[SCAN+rVV10] Al2Ga3P2Sb3 [R3m, rhombohedral]: E_form = -0.3 eV atom⁻¹
[SevenNet-0 (machine-learned potential)] Cu5W [R32, rhombohedral]: E_form = 0.3 eV atom⁻¹
[r2SCAN+D3(BJ)] BeK3RbSb2 [R3m, rhombohedral] (remark: without LO-TO splitting): top zone-centre optical mode = 725 cm^-1
[DFT-HSE06] Ca4F4SeTe [Cmmm, orthorhombic], +3% (001) biaxial strain: cell parameter a = 5.657 Å, b-axis lattice constant = 12.79 Å, cell length c = 5.368 Å, theoretical density = 3.788 g/cc, ⟨d_NN⟩ = 2.539 Å, shortest F–X distance (X in the first shell) = 2.352 Å
[DFT-HSE06] AlHPRb [P63mc, hexagonal], +3% (0001) biaxial strain: strain component in the direction normal to (0001) = -1.789 %
[PBEsol+DMFT] MnNi7 [Fm-3m, cubic], -1.5% (001) biaxial strain: maximum dynamically screened moment of a d shell in the paramagnetic state = 3.538 μ_B, largest instantaneous d-shell moment m_inst = 3.696 μ_B
[DFT-HSE06] N5Ta2W3 [P-6m2, hexagonal]: calculated bandgap energy = 0.0 eV
[RS-DDH] chalcopyrite CdP2Si, +1.2% [110] uniaxial strain: calculated direct band gap = 1.861 eV; vs measured: unstrained CdP2Si (chalcopyrite, I-42d): smallest direct gap = 2.71 eV (90 K, thermoreflectance)